First-principles data

At the r²SCAN ΔSCF on r²SCAN+rVV10 geometries level, a surface Hf atom (bonded to 4 O, and to 2 O of the adsorbate; 0.8 Å below the adsorbate-free surface's top heavy atom) beside reacted acetylacetone (enol) (split into C5H7O2 (on Hf) and H (on O)) on bare monoclinic HfO2(001) (coverage 0.95 per nm²) (remark: its lab check passed, but had no case like this; the surface is metastable, as it has a lower form; its calibration, in a metal, may not carry over; other products may be lower; less sure for a transition metal in a compound) shows a Hf 4f7/2 core ionization energy (relative to the vacuum level of the surface with no adsorbate, calibrated using one experimental peak) of 22.11 eV.
According to r²SCAN+rVV10, the reaction [C5H7O2]* + Hf(NMe2)4 → NMe2* + [C5H7O2]Hf(NMe2)3* (Hf(NMe2)4 = tetrakis(dimethylamido)hafnium) at a full inhibitor layer of acetylacetone (enol) (bound by Hacac + OH* → C5H7O2* + H2O; 3.0 per nm²) on hydroxylated monoclinic ZrO2(-111), with 4.5 bridging OH per nm² (1.33 nm² cell) (remark: not checked against measurements; from a constrained structure, not a true saddle) has an apparent activation energy relative to the separated reactants of 3.22 eV and an activation barrier from the adsorbed state of 3.84 eV.
According to r2SCAN meta-GGA, an In atom (bonded to 6 O; 2.34 Å from the defect) at an O vacancy (charge +2; the missing O was bonded to 4 In; nearest metals In at 2.1 Å, In at 2.3 Å, In at 2.3 Å, In at 2.6 Å and Zn at 3.0 Å) in amorphous In-Zn oxide (In:Zn = 1:1) (remark: such values missed their lab check, which had only other elements; a learned potential made the glass) has a quadrupole coupling constant C_Q of ¹¹⁵In of 176 MHz and an asymmetry parameter of the nuclear quadrupole interaction of 0.85.
At the GGA-PBEsol level, Ti replacing Si at the (114)[1-10] STGB in C11b WSi₂ (0.82 nm² per solute atom) (remark: not checked against measurements) shows a min E_seg vs. substitutional solute in bulk WSi₂ (E_seg < 0: segregation favored) of -1.45 eV.
According to PBEsol ΔSCF on r²SCAN geometries, a vacancy on the W sublattice neighboring a vacancy on the S sublattice (VW–VS) in tungstenite (WS₂) (space group P6₃/mmc) (2H polytype, at the measured lattice, charge 0, atom: W with 5 S at 2.28 to 2.42 Å, 2.3 Å from the defect) (remark: such values missed their lab check, which had only other elements; less sure, as charge may have moved towards the hole) has a W 4f core-level shift relative to the perfect crystal of 0.05 eV.
At the r2SCAN meta-GGA level, an O vacancy in amorphous In-Ga oxide (In:Ga = 1:5) (mean over sites) (remark: a learned potential made the glass; probably too shallow; leaves out levels buried in the valence band, so may be too shallow) shows an occupied defect Kohn–Sham eigenvalue relative to the CBM, charge 0 of -1.33 eV.
According to TASK on r²SCAN geometries, the intrinsic stacking fault (ISF) on (111) in cubic GaP (space group F-43m) (biaxially compressed by 2% in the plane, recurring with a period of 44 Å) (remark: not checked against measurements; a shift away from the gap comes only from the repetition) has a theoretical BGN of -0.005 eV, a ΔE_v relative to the perfect crystal of 0.019 eV and an E_CBM − E_CBM(perfect crystal) of 0.024 eV.
At the PBEsol + Landauer transport level, the bcc Mo(110) / fcc Ir(111) junction (listed from the bottom up, matched at 14:15 surface cells, strained by up to 1.1%, each crystal's close-packed rows turned from the last one's by 11°) (remark: the same calculation in r2SCAN missed its lab check; an idealized interface) shows a resistance-area product of 0.912 fΩ m², an average reflection probability R for electrons incident from the lower Mo side of 47.8 %, a mean electron reflectivity seen from the upper Ir of 67.0 % and an areal Landauer conductance of 0.6297 ×10¹⁵ S/m².